r2SCAN+rVV10 predicts that NbSeCl (R3m, no. 160) has a mean net atomic charge of Nb from Bader analysis of 1.37 e, a mean net atomic charge of Se from Bader analysis of -0.72 e and a mean net atomic charge of Cl from Bader analysis of -0.66 e.
r²SCAN predicts that Ag3Zr2F14 (P-1, no. 2) has a mean net atomic charge of Ag from Bader analysis of 1.34 e, a mean net atomic charge of Zr from Bader analysis of 2.89 e and a mean net atomic charge of F from Bader analysis of -0.70 e.
r²SCAN gives Sr2Cu3AgP4 (P-4m2) a mean net atomic charge of Sr from Bader analysis of 1.42 e, a mean net atomic charge of Cu from Bader analysis of 0.17 e, a mean net atomic charge of Ag from Bader analysis of 0.00 e and a mean net atomic charge of P from Bader analysis of -0.84 e.
r²SCAN gives Zr4PdGa (P4/mcc, no. 124) a mean net atomic charge of Zr from Bader analysis of 0.78 e, a mean net atomic charge of Pd from Bader analysis of -1.58 e and a mean net atomic charge of Ga from Bader analysis of -1.55 e.
r2SCAN+U gives Pb8Ti8O23 (Pm, no. 6) a mean net atomic charge of Pb from Bader analysis of 1.37 e, a mean net atomic charge of Ti from Bader analysis of 2.25 e and a mean net atomic charge of O from Bader analysis of -1.26 e.
r²SCAN predicts that Ba2AgGe (P21/m, no. 11) has a mean net atomic charge of Ba from Bader analysis of 1.16 e, a mean net atomic charge of Ag from Bader analysis of -0.89 e and a mean net atomic charge of Ge from Bader analysis of -1.43 e.
r2SCAN+rVV10 gives Pb2ReF8 (P-1, no. 2) a mean net atomic charge of Pb from Bader analysis of 1.63 e, a mean net atomic charge of Re from Bader analysis of 2.55 e and a mean net atomic charge of F from Bader analysis of -0.73 e.
r²SCAN predicts that Ac4TiO4Se4 (C2/m, no. 12) has a mean net atomic charge of Ac from Bader analysis of 2.16 e, a mean net atomic charge of Ti from Bader analysis of 2.00 e, a mean net atomic charge of O from Bader analysis of -1.40 e and a mean net atomic charge of Se from Bader analysis of -1.27 e.
r²SCAN predicts that Tl2Ca2O5 (Cmc21, no. 36) has a mean net atomic charge of Tl from Bader analysis of 1.49 e, a mean net atomic charge of Ca from Bader analysis of 1.59 e and a mean net atomic charge of O from Bader analysis of -1.23 e.
r2SCAN+rVV10 gives C16H18O3 (P21, no. 4) a mean net atomic charge of C from Bader analysis of 0.14 e, a mean net atomic charge of H from Bader analysis of 0.07 e and a mean net atomic charge of O from Bader analysis of -1.18 e.
r²SCAN gives Hf2VFe3 (R-3m, no. 166) a mean net atomic charge of Hf from Bader analysis of 1.24 e, a mean net atomic charge of V from Bader analysis of 0.29 e and a mean net atomic charge of Fe from Bader analysis of -0.92 e.
r²SCAN predicts that SrPtSi2 (R-3m, no. 166) has a mean net atomic charge of Sr from Bader analysis of 1.37 e, a mean net atomic charge of Pt from Bader analysis of -1.85 e and a mean net atomic charge of Si from Bader analysis of 0.24 e.
r²SCAN predicts that SrMg3Si3 (Cmcm, no. 63) has a mean net atomic charge of Sr from Bader analysis of 1.35 e, a mean net atomic charge of Mg from Bader analysis of 1.54 e and a mean net atomic charge of Si from Bader analysis of -1.99 e.
r²SCAN gives CrFeRu2 (P4/mmm, no. 123) a mean net atomic charge of Cr from Bader analysis of 0.80 e, a mean net atomic charge of Fe from Bader analysis of 0.27 e and a mean net atomic charge of Ru from Bader analysis of -0.54 e.
r2SCAN+rVV10 predicts that Cs2NaRhBr6 (P-3m1, no. 164) has a mean net atomic charge of Cs from Bader analysis of 0.86 e, a mean net atomic charge of Na from Bader analysis of 0.86 e, a mean net atomic charge of Rh from Bader analysis of 0.72 e and a mean net atomic charge of Br from Bader analysis of -0.55 e.
r2SCAN+rVV10 gives AlIrCl6 (C2, no. 5) a mean net atomic charge of Al from Bader analysis of 2.45 e, a mean net atomic charge of Ir from Bader analysis of 1.04 e and a mean net atomic charge of Cl from Bader analysis of -0.58 e.